Compound, Space group, Case, Theory, Remark, Result
monoclinic HfO2, P21/c, "interstitial Co, net spin 2 μB at charge +1 and 1 μB at charge 0, in a metastable form at charge 0", hybrid DFT (HSE06), the host also self-traps holes; such energies were too low in their lab check, vertical emission energy if radiative (hole capture at charge 0) 3.73 eV
diamond cubic Si, Fd-3m, "B on Si's site next to a vacancy of Si, net spin 0 μB at charge +1 and 1 μB at charge 0", HISS, such values missed their lab check, vertical emission energy if radiative (electron capture at charge +1) 0.95 eV; vertical photoionization energy (electron release from charge 0) 1.27 eV; vertical emission energy if radiative (hole capture at charge 0) 0.15 eV; vertical photoionization energy (hole release from charge +1) 0.47 eV
monoclinic ZrO2, P21/c, "Ru on Zr's site, net spin 2 μB at charge 0 and 1 μB at charge -1", hybrid DFT (HSE06), the host also self-traps holes; such energies were too low in their lab check, vertical emission energy if radiative (hole capture at charge -1) 1.93 eV; vertical photoionization energy (hole release from charge 0) 3.63 eV
β-Si3N4, P63/m, "Sb on N's site, on the N site with 3 Si neighbours at a mean 1.74 Å, net spin 0 μB at charge +2 and 1 μB at charge +1, in a metastable form at charge +2", HISS, it has rearranged away from the named sites; one charge is never the lowest (negative U); such values missed their lab check, vertical emission energy if radiative (electron capture at charge +2) 2.97 eV; vertical photoionization energy (electron release from charge +1) 5.61 eV; vertical emission energy if radiative (hole capture at charge +1) 1.01 eV; vertical photoionization energy (hole release from charge +2) 3.65 eV
alpha-quartz SiO2, P3_221, "Se_O, N↑ − N↓ equivalent to 2 μB at q = +2 and 1 μB at q = +1, higher-lying local minimum at q = +2", DD-r²SCAN, such values missed their lab check, vertical emission energy if radiative (electron capture at charge +2) 6.20 eV; vertical photoionization energy (hole release from charge +2) 4.38 eV
GaN, -, "Vac_Ga, net spin moment: 2 μB for charge -1, 1 μB for charge -2", HISS, such values missed their lab check, vertical emission energy if radiative (electron capture at charge -1) 1.06 eV; vertical photoionization energy (electron release from charge -2) 2.49 eV; vertical emission energy if radiative (hole capture at charge -2) 1.57 eV; vertical photoionization energy (hole release from charge -1) 2.99 eV
4H-SiC, -, "Au_Si, at the h site of Si, total magnetic moment 2 μ_B for q = -1 and 1 μ_B for q = -2", DD-r²SCAN, such values missed their lab check, vertical emission energy if radiative (electron capture at charge -1) 0.92 eV; vertical photoionization energy (electron release from charge -2) 1.46 eV; vertical emission energy if radiative (hole capture at charge -2) 2.04 eV; vertical photoionization energy (hole release from charge -1) 2.58 eV